First-principles data

Formula  Symmetry  Case  Functional  Remark  Result
CoO2  -  Ru substituting for Co in a sheet, 1 in 12  BEEF-vdW  -  density of states within about 0.4 eV of the Fermi level 0.787 states/eV per atom; spin polarisation near the Fermi level -48.85 %; net spin moment of the cell 11.18 μB; largest spin moment on one atom 1.316 μB
cubic Zr3MgN  Pm-3m, cubic  neutral Mg vacancy defect (VMg), 35-atom supercell, elemental reference states  PBEsol  -  defect formation energy 2.83 eV
tetragonal AgNiCo2  I4/mmm, tetragonal  Au on the Co site (AuCo), sublattice concentration 1/18  PBEsol  -  density of states within about 0.4 eV of the Fermi level 1.249 states/eV per atom; spin polarisation near the Fermi level -73.50 %; net spin moment of the cell 34.03 μB; largest spin moment on one atom 1.761 μB
orthorhombic Cs5HBr4  Fmmm, orthorhombic  -  DD-r²SCANH  -  calculated widest gap near the Fermi level 5.471 eV; calculated gap between filled and empty levels 5.471 eV
V5GaAl2  -  (100) film, about 9 Å thick ({110} on the underlying tetragonal axes), with In for the outermost Al  LDA  -  work function 4.70 eV
tetragonal Bi2SnLa  P4/mmm, tetragonal  -  HSE06  -  density of states within about 0.4 eV of the Fermi level 0.544 states/eV per atom
rhombohedral Sn6GaIn8  R-3, rhombohedral  Si on the In site (SiIn) (13-fold site), sublattice concentration 1/16  LDA  doubtful: it includes the strain energy of another functional's geometry  substitution energy 0.80 eV
cubic SnCr4S8 (110) surface  F-43m, cubic  film thickness 10.6 Å  HSE12s  -  largest spin moment on one atom 3.089 μB
VCl3  P-31m  sheet, 1 layer  rVV10  -  density of states within about 0.2 eV of the Fermi level 0.991 states/eV per atom; spin polarisation near the Fermi level 100 %; largest spin moment on one atom 1.788 μB
Ga3In3SSe5  -  Ge on the Ga site (GeGa) (next to 1 In, 2 S and 1 Se) in a sheet, sublattice concentration 1/9  BEEF-vdW  -  calculated widest gap near the Fermi level 0.836 eV; calculated gap between filled and empty levels 0.000 eV
monoclinic Ag2ThBa2Se5 (100) surface  C2/m, monoclinic  film thickness 6.3 Å  r²SCAN+D3(BJ)  -  electron affinity 2.98 eV
tetragonal AlHf4P (101) surface  P4/mcc, tetragonal  film thickness 4.1 Å  r²SCAN  -  work function 3.78 eV
rhombohedral W4Fe6V6ZrHf7  R3m, rhombohedral  -  r²SCAN  -  density 11.71 g/cm³; mean distance to the nearest neighbour 2.700 Å; lattice constant a 5.133 Å; lattice constant c 50.68 Å; mean distance from Zr to its 16 nearest neighbours 3.031 Å; mean distance from Hf to its 16 nearest neighbours 3.054 Å
orthorhombic GaInAsSb  Pmm2, orthorhombic  neutral As vacancy defect (VAs) (site 1 of 3), 24-atom simulation cell  r²SCAN  -  calculated gap between filled and empty levels 0.000 eV
orthorhombic Ga4AuAgLa2  Amm2, orthorhombic  -  PBEsol  -  volume 20.4 Å³ per atom
thortveitite-type Co2P2O7 (110) surface  -  film thickness 15.0 Å  PBEsol  doubtful: the cell isn't fully relaxed  electron affinity 5.55 eV
WSTe  -  nanosheet  HSE06  -  electron affinity 3.64 eV
hexagonal InAuHf  P-6m2, hexagonal  Ni on the Au site (NiAu), sublattice concentration 1/12  r²SCAN  doubtful: the cells may differ in a second way, such as a distortion that only some of them made, so their differences needn't come from the stated change  lattice constant a 4.638 Å; lattice constant c 3.203 Å; change in volume per atom -0.244 %
monoclinic Ni2VTe3  P21/m, monoclinic  nanosheet, 1 monolayer  r²SCAN  -  density of states within about 0.2 eV of the Fermi level 0.546 states/eV per atom
Nb3B2  P4/mbm  Cd substituting for Nb (12-fold site), 1 in 18  PBEsol  -  density of states within about 0.4 eV of the Fermi level 0.341 states/eV per atom
cubic V4SbSe8 (001) surface  F-43m, cubic  film thickness 5.1 Å  HISS  -  calculated band gap 0.00 eV
monoclinic Ta2Mn2O7  C2/m, monoclinic  -  HSE12s  not the ground state  net moment 0.91 μB per atom
MoWSnS6  -  neutral Sn-on-S antisite (SnS) (next to 2 Mo and 1 W) in a sheet, 27-atom simulation cell  vdW-DF2  -  calculated gap between filled and empty levels 0.000 eV
rhombohedral ordered Hf0.75Ti0.25Se2  R-3m, rhombohedral  nanosheet, 1 monolayer  rev-vdW-DF2  doubtful: the gap is so narrow that the bands may be crossed or inverted  calculated band gap 0.11 eV